Simulation summary

[PBEsol with spin–orbit coupling + Landauer transport] the antiphase boundary on (0 1 1) with displacement vector 1/2[1 0 0] in fluorite AuAl2 (remark: the same calculation in r2SCAN missed its lab check on pure metals' clean boundaries): specific resistance = 0.694 fΩ m², mean electron reflection probability = 31.5 %, Landauer conductance per area = 0.4544 ×10¹⁵ S/m²
[r2SCAN + Landauer transport] the (21-32) twin boundary in hcp Ti (remark: this method missed its lab check): specific resistance = 2.71 fΩ m², mean electron reflection probability = 62.3 %, Landauer conductance per area = 0.2300 ×10¹⁵ S/m²
[PBEsol + Landauer transport] asymmetric 56-degree grain boundary with boundary planes (-7 -3 2) and (-3 -1 6) in theta-phase CuAl2 (remark: the same calculation in r2SCAN missed its lab check on pure metals' clean boundaries): specific resistance = 0.816 fΩ m², mean electron reflection probability (incident from the (-7 -3 2) grain) = 42.7 %, mean electron reflection probability (incident from the (-3 -1 6) grain) = 47.9 %, Landauer conductance per area = 0.5548 ×10¹⁵ S/m²
[r2SCAN + Landauer transport] the Σ27 (115)[1-10] symmetric tilt grain boundary in CsCl-type NiAl (remark: this method missed its lab check on pure metals' clean boundaries): specific resistance = 0.706 fΩ m², mean electron reflection probability = 41.2 %, Landauer conductance per area = 0.5838 ×10¹⁵ S/m²
[PBEsol + Landauer transport] RuSi(110)/TaN(111)/RuSi(110) sandwich with CsCl-type RuSi and 7 atomic planes of Ta-terminated rock-salt TaN, films in order from the bottom, supercell of 8/11/8 surface cells, strained ≤ 3.6% to match, close-packed rows of each film at 8° then 8° to those of the film below (remark: the same calculation in r2SCAN missed its lab check on sharp joins of pure metals; an idealized interface): specific resistance = 5.94 fΩ m², mean electron reflection probability = 70.9 %, Landauer conductance per area = 0.1194 ×10¹⁵ S/m²
[LAK + Landauer transport] asymmetrical tilt grain boundary Σ3 (11 11 -1)/(115), rotation axis [1-10], in fcc Rh (remark: the same calculation in r2SCAN missed its lab check; may include another fault beside the boundary): specific resistance = 0.237 fΩ m², mean electron reflection probability (incident from the (11 11 -1) grain) = 35.3 %, mean electron reflection probability (incident from the (115) grain) = 36.6 %, Landauer conductance per area = 1.517 ×10¹⁵ S/m²
[r2SCAN + Landauer transport] antiphase boundary on (1 0 0) with displacement vector 1/3[0 0 1] in C11b WSi2 (remark: this method missed its lab check on pure metals' clean boundaries; sensitive to the cell, as the crystal has few channels): specific resistance = 8.26 fΩ m², mean electron reflection probability = 51.7 %, Landauer conductance per area = 0.06260 ×10¹⁵ S/m²
[PBEsol + Landauer transport] Σ21 (541)[-111] symmetric tilt grain boundary in rock-salt TiN (remark: the same calculation in r2SCAN missed its lab check on pure metals' clean boundaries): specific resistance = 0.788 fΩ m², mean electron reflection probability = 49.9 %, Landauer conductance per area = 0.6340 ×10¹⁵ S/m²
[PBEsol + Landauer transport] asymmetric 78.6° tilt grain boundary about [110], (0 0 1)/(-7 7 2) in bcc Mo (remark: the same calculation in r2SCAN missed its lab check): specific resistance = 0.904 fΩ m², mean electron reflection probability (incident from the (0 0 1) grain) = 53.9 %, mean electron reflection probability (incident from the (-7 7 2) grain) = 52.1 %, Landauer conductance per area = 0.5867 ×10¹⁵ S/m²
[PBEsol + Landauer transport] bcc Mo(110) / 7.1 N atoms per nm² / bcc W(110) junction, ordered bottom → top, strained ≤0.3%, close-packed directions in parallel (remark: the same calculation in r2SCAN missed its lab check on sharp joins of pure metals; an idealized interface): specific resistance = 0.985 fΩ m², mean electron reflection probability (incident from the lower Mo) = 57.3 %, mean electron reflection probability (incident from the upper W) = 42.8 %, Landauer conductance per area = 0.5080 ×10¹⁵ S/m²
[LAK + Landauer transport] Σ33 (118)[1-10] symmetric tilt grain boundary in fcc Al (remark: the same calculation in r2SCAN missed its lab check): specific resistance = 0.340 fΩ m², mean electron reflection probability = 32.7 %, Landauer conductance per area = 0.9634 ×10¹⁵ S/m²
[LDA + Landauer transport] (21-31) boundary between twin-related grains of AlB2-type TiB2 (remark: the same calculation in r2SCAN missed its lab check on pure metals' clean boundaries; its magnetic state is unsure): specific resistance = 4.81 fΩ m², mean electron reflection probability = 62.2 %, Landauer conductance per area = 0.1292 ×10¹⁵ S/m²
[LAK + Landauer transport] the bcc Mo(110) / 4 atomic planes of rock-salt ZrN(001) / bcc Mo(110) junction, listed from the bottom up, matched at 6:4:6 surface cells, strained by up to 2%, each crystal's close-packed rows turned from the last one's by 11° then 11° (remark: the same calculation in r2SCAN missed its lab check on sharp joins of pure metals; an idealized interface): specific resistance = 2.41 fΩ m², mean electron reflection probability = 72.9 %, Landauer conductance per area = 0.3029 ×10¹⁵ S/m²
[PBEsol + Landauer transport] the hcp Ru(0001) / L12 Al3Lu(111) junction, listed from the bottom up, matched at 13:3 surface cells, strained by up to 2.3%, each crystal's close-packed rows turned from the last one's by 16° (remark: the same calculation in r2SCAN missed its lab check on sharp joins of pure metals; an idealized interface): specific resistance = 1.59 fΩ m², mean electron reflection probability (incident from the lower Ru) = 78.2 %, mean electron reflection probability (incident from the upper Al3Lu) = 36.4 %, Landauer conductance per area = 0.3611 ×10¹⁵ S/m²
[LAK + Landauer transport] fcc Cu(001) / Al-terminated CsCl-type NiAl(001) junction, bottom-up sequence, lattice matching 5:4 (surface cells), largest strain 0.7%, in-plane rotation of close-packed rows 27° per successive crystal (remark: the same calculation in r2SCAN missed its lab check on sharp joins of pure metals; an idealized interface): specific resistance = 0.640 fΩ m², mean electron reflection probability (incident from the lower Cu) = 43.1 %, mean electron reflection probability (incident from the upper NiAl) = 36.8 %, Landauer conductance per area = 0.6240 ×10¹⁵ S/m²
[PBEsol + Landauer transport] Σ13 (510)[001] symmetric tilt grain boundary in CsCl-type RuAl (remark: the same calculation in r2SCAN missed its lab check on pure metals' clean boundaries; its magnetic state is unsure): specific resistance = 0.608 fΩ m², mean electron reflection probability = 43.9 %, Landauer conductance per area = 0.7220 ×10¹⁵ S/m²